First-principles data

Q: What does DFT-HSE06 give for tetragonal P42/nmc ZrO2 co-doped with Y on 3.12% of cation sites and F on 1.56% of anion sites (fully relaxed, single Zr31YO63F SQS) (remark: not checked against measurements)?
A: The computed VBM–CBM gap (counting any defect levels) is 5.73 eV.

Q: What does DFT-HSE06 give for tetragonal (P42/nmc) Hf0.5Zr0.5O2 with Sc on 3.12% of the cation sites and Ta on 3.12% of the cation sites (stress-free, one quasi-random Hf15Zr15ScTaO64 cell) (remark: not checked against measurements)?
A: The computed VBM–CBM gap (counting any defect levels) is 5.63 eV.

Q: What does HSE06 on r²SCAN+rVV10 geometries give for wz-Al0.83Sc0.17N with a cation-site Ga concentration of 16.7% (zero pressure, single Al32Sc8Ga8N48 SQS realization, uniform (no nucleation or domain walls) switching through the layered hexagonal structure)?
A: The computed VBM–CBM gap (at the transition state) is 3.56 eV.

Q: What does HSE06 on r²SCAN+rVV10 geometries give for anatase TiO2 with 1 Mg for Ti and 1 O vacancy in 8 formula units (lowest arrangement found, stress-free, space group Cm) (remark: not checked against measurements; the anatase cell is probably only metastable)?
A: The computed VBM–CBM gap is 3.99 eV.

Task: estimate the HSE06 on r²SCAN+rVV10 geometries result for lutetium-doped zinc blende Al0.75Sc0.25N, 12.5 at.% on the cation sublattice (fully relaxed, single Al30Sc12Lu6N48 SQS) (remark: this method missed its lab check).
Answer: computed VBM–CBM gap (counting any defect levels) 3.85 eV

Task: estimate the r²SCAN+rVV10 result for a 5-layer stack of WS2 in AbA BcB AbA BcB CaC stacking (stacking notation starts at the bottom, capitals mark anions) (remark: not checked against measurements).
Answer: computed VBM–CBM gap 1.26 eV

Task: estimate the HSE06 on r²SCAN+rVV10 geometries result for polar o-phase (Pca21) ZrO2 containing uncompensated O vacancies at a site concentration of 1.56% ((111) film under 0% biaxial epitaxial strain, Zr32O63 cell) (remark: not checked against measurements).
Answer: computed VBM–CBM gap (counting any defect levels) 2.32 eV

Task: estimate the DFT (LDA) result for zinc-blende GaN doped with 6.25% Ca on the cation sublattice and compensated by 2.08% vacancies on the N sublattice (fully relaxed, single Ga45Ca3N47 SQS) (remark: the same calculation in HSE06 missed its lab check).
Answer: computed VBM–CBM gap (counting any defect levels) 0.34 eV

Q: What does HSE06 on r²SCAN+rVV10 geometries give for an antiparallel bilayer of WSe2 in AbA CbC stacking (stacking notation starts at the bottom, capitals mark anions) (remark: not checked against measurements)?
A: The computed VBM–CBM gap is 2.00 eV.

Task: estimate the DFT-HSE06 result for P42/nmc ZrO2 containing 12.5 cation% Mo and compensating cation vacancies on 6.25% of the cation sites (fully relaxed, single Zr26Mo4O64 SQS) (remark: not checked against measurements; the tetragonal cell is distorted, and is tetragonal only on average).
Answer: computed VBM–CBM gap (counting any defect levels) 3.94 eV

Task: estimate the HSE06 on r²SCAN+rVV10 geometries result for polar orthorhombic (Pca21) ZrO2 ((001) film at -2% biaxial strain) (remark: not checked against measurements).
Answer: computed VBM–CBM gap 5.49 eV

Q: What does DD-PBE0 on r²SCAN+rVV10 geometries give for a coherent rutile TiO2/SiO2 multilayer with periodic (100) stacking (7 + 1 cation planes per period, cell relaxed to zero stress, P2/m) (remark: not checked against measurements)?
A: The computed VBM–CBM gap is 2.94 eV.

Q: What does HSE06 on r²SCAN+rVV10 geometries give for bilayer WSSe with the Se–Se interface (S–W–Se/Se–W–S) and AbA BcB stacking (stacking notation starts at the bottom, capitals mark anions) (remark: not checked against measurements)?
A: The computed VBM–CBM gap is 2.03 eV.

Q: What does HSE06 on r²SCAN+rVV10 geometries give for tetragonal (P42/nmc) HfO2 with Y on 12.5% of the cation sites and compensating vacancies on 3.12% of the O sites (clamped to the polar phase's (111) plane at 0% biaxial strain, in its own lowest orientation, one quasi-random Hf28Y4O62 cell) (remark: not checked against measurements; the tetragonal cell is distorted, and is tetragonal only on average)?
A: The computed VBM–CBM gap (counting any defect levels) is 6.04 eV.

Q: What does DFT (LDA) give for nickel-doped Hf0.5Zr0.5O2, antipolar orthorhombic phase (Pbca), 6.25% of cation sites doped, 3.12% of oxygen sites vacant as compensation (fully relaxed, single Hf15Zr15Ni2O62 SQS) (remark: not checked against measurements)?
A: The computed VBM–CBM gap (counting any defect levels) is 0.62 eV.

Q: What does DFT-HSE06 give for monoclinic (P21/c) HfO2 with Y on 6.25% of the cation sites, Sc on 6.25% of the cation sites and compensating vacancies on 3.12% of the O sites (stress-free, one quasi-random Hf28Y2Sc2O62 cell) (remark: not checked against measurements)?
A: The computed VBM–CBM gap (counting any defect levels) is 5.45 eV.